When a Re substitutional on Si (Re$_\text{Si}$) in 4H-silicon carbide (4H polytype, charge +2, spin 1/2, on the quasi-cubic site of Si, about C1 symmetry, nucleus: Si with 4 C at 1.86 to 1.92 Å, 3.11 Å from the atom with the most spin, mean of 3 alike) is calculated with PBEsol on HSE06 geometries (remark: the isotropic part lacks core polarization), the isotropic ²⁹Si hyperfine coupling a is -55.5 MHz and the axial ²⁹Si hyperfine coupling b (A∥ = a + 2b) is -4.46 MHz.
When a substitutional Cl atom (Cl$_\text{Si}$) in silicon (Si) (charge 0, spin 1/2, about C1 symmetry, nucleus: Si with 3 Si at 2.31 to 2.32 Å, with the most spin) is calculated with r2SCAN on HSE06 geometries (remark: may be spin-contaminated; the isotropic part lacks core polarization), the isotropic ²⁹Si hyperfine coupling a is -246 MHz and the axial ²⁹Si hyperfine coupling b (A∥ = a + 2b) is -55.3 MHz.
We ran PBEsol on HSE06 geometries on Re on Si's site in α-quartz SiO2 (space group P3221) (charge 0, spin 1/2, about C2 symmetry, nucleus: Si with 4 O at 1.61 to 1.62 Å, 3.11 Å from the atom with the most spin, mean of 2 alike) (remark: the isotropic part lacks core polarization) and found that its isotropic ²⁹Si hyperfine coupling a is -24.8 MHz and its axial ²⁹Si hyperfine coupling b (A∥ = a + 2b) is -1.94 MHz.
We ran DD-PBE0 on HSE06 geometries on a Co substitutional on Si (Co$_\text{Si}$) in zinc-blende SiGe (an ordered alloy, charge 0, spin 1/2, about C3v symmetry, nucleus: Si with 4 Ge at 2.39 to 2.40 Å, 7.84 Å from the atom with the most spin, mean of 3 alike) (remark: may be spin-contaminated; the isotropic part lacks core polarization) and found that its isotropic ²⁹Si hyperfine coupling a is -4.71 MHz and its axial ²⁹Si hyperfine coupling b (A∥ = a + 2b) is -0.67 MHz.